transition-state theory on rev-vdW-DF2//r2SCAN+rVV10 predicts that the reaction Mo(cht)(CO)2* + H2 → Mo(cht)(CO)(H2)* + CO (with further changes of bonds) on amorphous HfO2 with 6.7 OH per nm², carrying the product of Mo(cht)(CO)3 → Mo(cht)(CO)2* + CO (1.19 nm² cell, gas at 10 Pa) (remark: not checked against measurements; a higher saddle may lie on the way; a lower path may exist; one patch of a glass that a learned potential made; other bonds change too; the precursor's own reaction is doubtful; the reference surface relaxed to a lower form; the surface rearranged as it relaxed; with estimated vibrations) has a lg(r_net / s⁻¹) per site, competing pathways excluded, T = 150 °C of -28.4, a lg(r_net / s⁻¹) per site, competing pathways excluded, T = 250 °C of -22.4, a lg(r_net / s⁻¹) per site, competing pathways excluded, T = 350 °C of -18.3 and a lg(r_net / s⁻¹) per site, competing pathways excluded, T = 450 °C of -15.3. transition-state theory on optB88-vdW//r2SCAN+rVV10 predicts that the reaction Cl* + MoOCl4 → MoOCl5* (bound by one of its O in the place of that Cl) on (101) face of α-cristobalite (SiO2) bearing 4.9 chlorine atoms per square nanometer (1.63 nm² supercell, gas pressure 10 Pa) (remark: r2SCAN+rVV10 missed its lab check on sticking probabilities; the product can fall back, so it assumes a further step that takes 1 s; with estimated vibrations) has a lg(r_net / s⁻¹) per site, competing pathways excluded, T = 150 °C of -11.3, a lg(r_net / s⁻¹) per site, competing pathways excluded, T = 250 °C of -10.8, a lg(r_net / s⁻¹) per site, competing pathways excluded, T = 350 °C of -11.3 and a lg(r_net / s⁻¹) per site, competing pathways excluded, T = 450 °C of -11.6. transition-state theory on rev-vdW-DF2//r2SCAN+rVV10 gives the reaction MoCl5 → MoCl4* + Cl* at a full inhibitor layer of p-toluidine (bound by toluidine → C7H8N* + ½ H2; 5.6 per nm²) on pristine TiN(100) (1.78 nm² supercell, gas pressure 10 Pa) (remark: not checked against measurements; from a constrained structure, not a true saddle; the adsorbed precursor is ionized, so this holds only at about one per cell; the final products' energy is unknown; the top may be a constrained point on the way into the layer; with estimated vibrations) a lg(r_net / s⁻¹) per site, competing pathways excluded, T = 250 °C of -62.6, a lg(r_net / s⁻¹) per site, competing pathways excluded, T = 400 °C of -49.2 and a lg(r_net / s⁻¹) per site, competing pathways excluded, T = 550 °C of -40.6. transition-state theory on optB88-vdW//r2SCAN+rVV10 gives the reaction MoCp2H2 → MoH(C5H5)2* + H* (MoCp2H2 = bis(cyclopentadienyl)dihydridomolybdenum) at a full inhibitor layer of aniline (bound by aniline → C6H6N* + ½ H2; 2.7 per nm²) on bare W(110) (1.48 nm² cell, gas at 10 Pa) (remark: not checked against measurements; a higher saddle may lie on the way; a spectator ligand has slipped on or left its metal; assumes that the H is carried off; from a constrained structure, not a true saddle; other bonds change too; the inhibitors move aside, over an unknown barrier; the top may be a constrained point on the way into the layer; with estimated vibrations) a lg(r_net / s⁻¹) per site, competing pathways excluded, T = 150 °C of -5.0, a lg(r_net / s⁻¹) per site, competing pathways excluded, T = 250 °C of -4.2 and a lg(r_net / s⁻¹) per site, competing pathways excluded, T = 350 °C of -3.6.